Calculated properties

1. EtCpH adsorbed on Ni/Si-terminated NiSi(111) precovered with 1.9 (EtCp) per nm², 1.54 nm² cell, EtCpH: 1-ethylcyclopentadiene: optB88-vdW//rev-vdW-DF2 (remark: the same calculation in rev-vdW-DF2 missed its lab check on clean surfaces) adsorption energy (negative if bound) -1.83 eV
2. Ru(hfac)2(CO)2 adsorbed on Ru(0001) precovered with 12.6 Si per nm², 1.59 nm² cell, hfac: hexafluoroacetylacetonate: RPBE//rev-vdW-DF2 (remark: the same calculation in rev-vdW-DF2 missed its lab check on clean surfaces; an adsorbed state may be short-lived; the layer has a lower arrangement that the search missed; the search may have missed a lower arrangement of the layer) adsorption energy (negative if bound) 1.00 eV
3. Mo(CH2CHCH2)Cp(CO)2 adsorbed on Mo(321) precovered with 6.6 CO per nm², 1.67 nm² cell: optB88-vdW//rev-vdW-DF2 (remark: the same calculation in rev-vdW-DF2 missed its lab check on clean surfaces; an adsorbate's ring lies on the surface, and has nearly left its metal) adsorption energy (negative if bound) -3.54 eV
4. AlCl2F adsorbed on Al-terminated D023-ZrAl3(110): r2SCAN+rVV10//rev-vdW-DF2 (remark: the same calculation in rev-vdW-DF2 missed its lab check) adsorption energy (negative if bound) -2.47 eV, formation energy (against Al(s), HCl(g), HF(g) and H2(g)) -5.83 eV
5. W(CO)6 on bare beta-Si3N4(0001), intact molecule, surface coverage 0.67 nm^-2: r2SCAN+rVV10 (remark: not checked against measurements; the surface is metastable, as it has a lower form) adsorption energy (negative if bound) -5.43 eV
6. pyridine adsorbed on α-cristobalite SiO2(101) with 4.9 OCH3 per nm², intact molecule, surface coverage 0.61 nm^-2: r2SCAN+rVV10 (remark: not checked against measurements; distant slab atoms move, so it may depend on the cell's size) adsorption energy (negative if bound) -0.46 eV
7. Co(iPr-amd)2 adsorbed on Co/Si-terminated CoSi(100) precovered with 1.9 N(CH3)2 per nm², 1.56 nm² cell, iPr-amd: N,N'-diisopropylacetamidinate: RPBE//rev-vdW-DF2 (remark: the same calculation in rev-vdW-DF2 missed its lab check on clean surfaces; close to its periodic image, so may depend on the cell's size; may be bound too weakly, as this method favours another spin) adsorption energy (negative if bound) 2.26 eV, change in adsorption energy from the clean surface (positive if weaker) 2.51 eV
8. SiMe3Cl adsorbed on Ge(111), with one Cl on each top Ge atom, intact molecule, surface coverage 0.80 nm^-2: HSE06-D3//r2SCAN+rVV10 (remark: not checked against measurements) adsorption energy (negative if bound) -0.36 eV
9. Rh(CH2CHCH2)(CO)2 adsorbed on Al/Rh-terminated RhAl(110) precovered with 15.8 Al per nm², 1.01 nm² cell: r2SCAN+rVV10//rev-vdW-DF2 (remark: the same calculation in rev-vdW-DF2 missed its lab check on clean surfaces; the surface itself rearranges) adsorption energy (negative if bound) -1.91 eV
10. Pt(CH2CHCH2)2 adsorbed on Si-terminated PtSi(011) (axes b < a < c) precovered with 17.7 Pt per nm², 1.58 nm² cell: r2SCAN+rVV10//rev-vdW-DF2 (remark: the same calculation in rev-vdW-DF2 missed its lab check on clean surfaces; the surface itself rearranges) adsorption energy (negative if bound) -3.65 eV
11. Cl/TaSi2(10-12) (adatom, Si-terminated surface, preadsorbed CH3O at 7.9 nm⁻²), A = 1.53 nm²: RPBE//rev-vdW-DF2 (remark: the same calculation in rev-vdW-DF2 missed its lab check on clean surfaces; the surface itself rearranges; the layer rearranges into a lower form than its reference; an adsorbed state may be short-lived; the layer has a lower arrangement that the search missed; the search may have missed a lower arrangement of the layer; may include a further rebuilding of the surface) adsorption energy (negative if bound) -2.44 eV
12. CoCp(CO)2 adsorbed on Si-terminated CoSi2(111) precovered with 8.1 Cl per nm², A = 1.49 nm²: r2SCAN+rVV10//rev-vdW-DF2 (remark: the same calculation in rev-vdW-DF2 missed its lab check on clean surfaces; the surface itself rearranges) adsorption energy (negative if bound) -0.54 eV